formula & case & method & remark & length of the newly formed Ge–H bond in the product [Å] \\
\hline
slab of Ge(111) whose top-layer atoms are each capped with one F & etch step H(g) → H (on the site's neighbour Ge), with the surface's Ge-Ge parted (the first reaction of H• near the Ge-Ge back bond of (*Ge)2GeF2; once the site has reacted with 1 F2), 1.25 nm² cell & r2SCAN+rVV10 & an adsorbed atom starts beneath the surface & 1.53 \\